crystal & symmetry & case & functional & remark & result \\
\hline
alpha-SnO & P4/nmm, No. 129 & Mn$_{\mathrm{i}}$, in the growth that favours it most, with chemical potentials relative to the elements of -1.19 eV for Mn & r²SCAN+rVV10 with HSE06 band edges & an unsure finite-size correction; a lower state may be missing; not checked against measurements & E$_{form}$ at the VBM (q = +2) 3.30 eV; E$_{form}$ at the VBM (q = +1) 2.77 eV; E$_{form}$ (E$_F$ at midgap) 2.91 eV \\
rhombohedral Pb$_2$ZrTiO$_6$ & R3m, No. 160 & Fe$_{\mathrm{Zr}}$, in the growth that favours it most, with chemical potentials relative to the elements of -2.59 eV for Fe and -9.04 eV for Zr & r²SCAN with HSE06 band edges & the defect may not keep this charge in a larger cell; not checked against measurements & E$_{form}$ at the VBM (q = +2) -0.17 eV; E$_{form}$ at the VBM (q = -3) 8.16 eV \\
wurtzite AlN & - & B$_{\mathrm{Al}}$, with the pure elements as reservoirs & HSE06 & not checked against measurements & E$_{form}$ at the VBM (q = +1) 1.91 eV \\
rhombohedral Bi2Te3 & R-3m & interstitial Cl, with the pure elements as reservoirs & HSE06 & a lower state may be missing; not checked against measurements & E$_{form}$ at the VBM (q = +1) 0.35 eV \\
zinc-blende GeSi & F-43m & Sc on Si's site, in the growth that favours it most, with chemical potentials relative to the elements of -1.79 eV for Sc and 0 eV for Si & r²SCAN with HSE06 band edges & not converged with the cell's size; not checked against measurements & E$_{form}$ at the VBM (q = +1) 3.29 eV \\
monoclinic WO$_3$ & P2$_1$/c, No. 14 & Br$_{\mathrm{O}}$, on the 4e site with 2 W neighbours at a mean 1.97 Å, in the growth that favours it most, with chemical potentials relative to the elements of -1.08 eV for Br and -2.3 eV for O & r²SCAN with HSE06 band edges & not checked against measurements & E$_{form}$ at the VBM (q = +3) -3.23 eV; E$_{form}$ at the VBM (q = +2) -1.41 eV; E$_{form}$ at the VBM (q = +1) -0.51 eV; E$_{form}$ (E$_F$ at midgap) 1.04 eV \\
ferroelectric LiTaO$_3$ & R3c, No. 161 & Nb$_{\mathrm{Li}}$, with the pure elements as reservoirs & HSE06 & a hybrid suits this metal reservoir poorly; not checked against measurements & E$_{form}$ at the VBM (q = 0) 3.56 eV; E$_{form}$ at the VBM (q = -1) 8.38 eV; E$_{form}$ at the VBM (q = -2) 13.21 eV \\
Ge4SeS3 & P-1 & Gd on Ge's site, an ordered alloy, on the 2i site with 3 S neighbours at a mean 2.44 Å, with chemical potentials relative to the elements of 0 eV for Gd and 0 eV for Ge & r²SCAN+rVV10 with HSE06 band edges + a hydrogenic model with r²SCAN's band mass & not converged with the cell's size; the guest's 4f shell is frozen; not checked against measurements & E$_{form}$ at the VBM (q = 0) -3.22 eV \\
B1 PbS & - & In$_{\mathrm{Pb}}$, in the growth that favours it most, with chemical potentials relative to the elements of -0.08 eV for In and 0 eV for Pb & r²SCAN+rVV10 with HSE06 band edges & not checked against measurements & E$_{form}$ at the VBM (q = +1) -0.23 eV; E$_{form}$ at the VBM (q = -1) 1.23 eV; E$_{form}$ (E$_F$ at midgap) 0.17 eV \\
InAl7N8 & Cm & Pt on In's site, an ordered alloy, with the pure elements as reservoirs & HSE06 & a hybrid suits this metal reservoir poorly; not checked against measurements & E$_{form}$ at the VBM (q = -2) 10.14 eV; E$_{form}$ at the VBM (q = -3) 14.28 eV \\
cubic ordered Mg$_{0.125}$Zn$_{0.875}$Se & F$\bar{4}$3m, No. 216 & As$_{\mathrm{Zn}}$, an ordered alloy, on the 4b site with 4 Se neighbours at a mean 2.47 Å, in the growth that favours it most, with chemical potentials relative to the elements of 0 eV for As and -1.47 eV for Zn & r²SCAN with HSE06 band edges & not checked against measurements & E$_{form}$ at the VBM (q = +2) 0.06 eV; E$_{form}$ at the VBM (q = +1) 0.19 eV; E$_{form}$ at the VBM (q = 0) 1.93 eV; E$_{form}$ at the VBM (q = -1) 4.07 eV; E$_{form}$ (E$_F$ at midgap) 1.44 eV \\
zinc-blende ZnS & F-43m & interstitial Fe, in the growth that favours it most, with chemical potentials relative to the elements of 0 eV for Fe & r²SCAN with HSE06 band edges & a lower state may be missing; an unsure finite-size correction; not checked against measurements & E$_{form}$ at the VBM (q = +3) -0.64 eV \\